First-principles data

compound	space group	functional	modulus of rigidity (G) [GPa]	Young modulus [GPa]
Cr2Ir3B4	Cmmm	r2SCAN	153	389